DFT results

Q: What does r²SCAN+rVV10 give for neutral Va_Pt (site 1 of 5) in VMoPt14 [P4/mmm] (32-atom cell, chemical potentials of the pure elements) (remark: doubtful: it includes the strain energy of another functional's geometry)?
A: The ΔEf is 1.22 eV.

Q: What does r²SCAN give for neutral v_Y in BaYB12 [Fm-3m] (56-atom cell, chemical potentials of the pure elements)?
A: The ΔEf is 3.97 eV.

Task: estimate the GGA-PBEsol result for neutral H_i in lithium peroxide [P4_2/mnm] (in the lithium-rich limit, using a cell of 32 atoms).
Answer: ΔEf -0.88 eV

Task: estimate the r²SCAN+D3(BJ) result for neutral v_Se (next to 2 Hf and 1 Ta) in HfTaSnSe6 [Cm] (27-atom cell, chemical potentials of the pure elements) (remark: doubtful: it includes the strain energy of another functional's geometry).
Answer: ΔEf 2.47 eV

Task: estimate the HSE result for neutral Cd_Zn (next to 3 S and 1 Se) in Cd3Zn3S2Se4 [P3m1] (48-atom cell, chemical potentials of the pure elements).
Answer: ΔEf 0.06 eV

Task: estimate the vdW-DF-C09 result for neutral v_Zr (next to 4 S and 2 Se) in a sheet of Zr3S2Se3Te (27-atom cell, chemical potentials of the pure elements) (remark: doubtful: it includes the strain energy of another functional's geometry).
Answer: ΔEf 6.13 eV

Task: estimate the GGA-PBEsol result for a neutral Ba interstitial in Ba2FeTaO6 [P4/mmm] (30-atom cell, from the pure elements) (remark: not the ground state).
Answer: ΔEf 7.77 eV

Task: estimate the DFT-LDA result for neutral v_Ni in Mg2Ni3As [R-3m] (24-atom cell, chemical potentials of the pure elements) (remark: doubtful: it includes the strain energy of another functional's geometry).
Answer: ΔEf 1.26 eV

Task: estimate the r²SCAN+rVV10 result for neutral v_O in BaAu2O2 [I4_1/amd] (30-atom cell, chemical potentials of the pure elements) (remark: doubtful: it includes the strain energy of another functional's geometry).
Answer: ΔEf 2.50 eV

Task: estimate the PET-OMat-S (machine-learned potential) result for neutral v_Ag (next to 9 Ag and 3 Cu) in Ag2CuAl2 [R3m] (35-atom cell, chemical potentials of the pure elements).
Answer: ΔEf 0.95 eV

Task: estimate the GGA-PBEsol result for neutral v_Ni in Rh3NiB2 [C2/m] (36-atom cell, chemical potentials of the pure elements).
Answer: ΔEf 0.68 eV

Q: What does GGA-PBEsol give for neutral v_Ni in Ir3Ni [P4/mmm] (in the iridium-rich limit, using a cell of 32 atoms)?
A: The ΔEf is 1.94 eV.

Q: What does PET-OMat-S+D3(BJ) (machine-learned potential) give for neutral v_Sb (next to 4 Al) in ordered Ga0.2Al0.8P0.4Sb0.6 [Imm2] (30-atom cell, chemical potentials of the pure elements)?
A: The ΔEf is 3.01 eV.

Task: estimate the AM05 result for neutral Y_i in barium yttrium oxide [Fd-3m] (28-atom cell, chemical potentials of the pure elements) (remark: doubtful: it includes the strain energy of another functional's geometry).
Answer: ΔEf 2.90 eV

Task: estimate the r²SCAN+SOC result for a neutral Pt-on-In antisite in Pt9ZnIn2 [P4/mmm] (24-atom cell, from the pure elements) (remark: doubtful: it includes the strain energy of another functional's geometry).
Answer: ΔEf 1.81 eV

Task: estimate the DFT-LDA result for neutral Ag_Mg in Mg3Y3AuAgCu [P3] (27-atom cell, chemical potentials of the pure elements) (remark: doubtful: it includes the strain energy of another functional's geometry).
Answer: ΔEf 0.09 eV